GaAlAs2 (P-4m2) with Si on 6.25% of the As sites (1.4×10²¹ cm⁻³), ordered alloy, periodic array of neutral dopants, at the undoped r2SCAN lattice, no spin-orbit coupling; r²SCAN (remark: not checked against measurements); energy of the zone-centre electron valley measured from the conduction-band edge, without doping: 0.074 eV; Gamma-valley energy shift with respect to the CB edge due to doping: 0.037 eV; conduction valley energy at k = 0.94·M (from Γ) relative to the CBM in the undoped host: 0.303 eV; change on doping in the energy of the conduction valley at 0.94 of the way from Γ to M relative to the band edge: -0.045 eV